compound	symmetry	system	method	result
IrAsO$_{5}$	P2$_{1}$2$_{1}$2$_{1}$	-	r²SCAN+rVV10	heat of formation -0.82 eV/atom
NaCoTaO$_{4}$	Pc	-	r²SCAN+U	volume per atom 11.9 Å3/atom
bridgmanite (MgSiO$_{3}$)	-	-	AFQMC on cohesion (against r²SCAN)	cohesive energy correction ΔE$_{coh}$ from AFQMC -0.01 eV/atom
Mn3TiO6	P31m	-	r²SCAN+U, by a search for non-collinear orders	total magnetization from a noncollinear calculation 1.81 μB per formula unit
MoPt$_{3}$P$_{5}$	Pnma	-	r²SCAN+rVV10	magnetic moment 0.00 μ_B/atom
Bi$_{3}$O$_{2}$SeSCl	P4/nmm	-	r²SCAN+rVV10	magnetic moment 0.00 μ_B/atom
Hf4NiB	P63/mmc	-	DFT (r2SCAN)	heat of formation -0.16 eV/atom
SbTe$_{2}$IO$_{12}$	P$\bar{1}$	-	r²SCAN+rVV10	rigidity modulus 112 GPa; modulus of elasticity in tension 253 GPa
MgBO$_{2}$F	I$\bar{4}$2m	-	DFT (r2SCAN)	magnetic moment 0.00 μ_B/atom
BaHfSe$_{3}$	Pnma	-	an optimally tuned hybrid (PBE-based, with a spin-orbit correction)	calculated difference between the minimum direct gap and the fundamental gap with the optimally tuned hybrid functional 0.00 eV
Pd$_{6}$GeSb$_{2}$	P$\bar{6}$2m	reaction: uptake_S	the RPA on a reaction (on r²SCAN's orbitals)	energy released on reaction with solid S (RPA) 0.34 eV per S atom
Y$_{2}$Ga$_{3}$	Immm	-	DFT (r2SCAN)	compression modulus 74 GPa